Calculated properties

crystal	case	theory	remark	result
a-Si3N4 slab terminated by NH2 (4.3 nm⁻²) and NH (4.3 nm⁻²)	inhibitor layer of trichloro(propyl)silane (bound by Si(nPr)Cl3 + H* → SiC3H7Cl2* + HCl), 1.16 nm² cell, 0.9 molecules per nm²	r2SCAN+rVV10	one patch of a glass that a learned potential made; sensitive to the site; the slab has a lower form	highest occupied level of the slab (relative to vacuum) -4.95 eV; lowest unoccupied level of the slab (relative to vacuum) -1.03 eV
F-terminated α-quartz SiO2(0001) (9.7 F/nm²)	etch step (*O)2SiF2 + HF(g) + NH3(g) → (*O)SiF3 + *OH + NH3(g) (HF breaking the Si-O back bond, with NH3 as the proton's relay), 1.44 nm² cell	r2SCAN+rVV10	one edge is a state of the slab's back	highest occupied level of the slab (before the step, relative to vacuum) -9.37 eV; lowest unoccupied level of the slab (before the step, relative to vacuum) -2.79 eV; highest occupied level of the slab (after the step, with any gaseous product gone, relative to vacuum) -9.41 eV; lowest unoccupied level of the slab (after the step, with any gaseous product gone, relative to vacuum) -2.85 eV
(2×1)-reconstructed Ge(100) surface with each dimer atom capped by a single H	etch step (*Ge)2GeF2 + HF(g) + H2O(g) → (*Ge)GeF3 + *GeH + H2O(g) (HF breaking the Ge-Ge back bond, with H2O as the proton's relay; once the site has reacted with 1 HF), 1.28 nm² cell	r2SCAN+rVV10	its k-points omit Γ, so the gap may be too wide	highest occupied level of the slab (before the step, relative to vacuum) -5.26 eV; lowest unoccupied level of the slab (before the step, relative to vacuum) -3.79 eV; highest occupied level of the slab (after the step, with any gaseous product gone, relative to vacuum) -5.47 eV
H/Si(111), coverage 2.6 H nm⁻², adsorbed on the clean 2×2 adatom/rest-atom reconstruction	1.53 nm² cell	HSE06//r2SCAN+rVV10	a rebuilt layer, which a real surface needn't reach; r2SCAN+rVV10 missed its lab check on level shifts	highest occupied level of the slab (relative to vacuum) -4.73 eV; lowest unoccupied level of the slab (relative to vacuum) -3.82 eV
amorphous HfO2 with 6.7 OH per nm², after adsorbing 6.7 HF per nm²	1.20 nm² cell	HSE06//r2SCAN+rVV10	a rebuilt layer, which a real surface needn't reach; one patch of a glass that a learned potential made	highest occupied level of the slab (relative to vacuum) -7.43 eV; lowest unoccupied level of the slab (relative to vacuum) -1.84 eV
bare Si0.5Ge0.5(100), with buckled dimers (p(2×2))	etch step Br2(g) → Br (on 1 Ge) + Br (on 1 Si) (Br2 breaking its Br-Br bond), 1.22 nm² cell	r2SCAN+rVV10	its k-points omit Γ, so the gap may be too wide; one random arrangement of the alloy	highest occupied level of the slab (before the step, relative to vacuum) -5.29 eV; lowest unoccupied level of the slab (before the step, relative to vacuum) -4.72 eV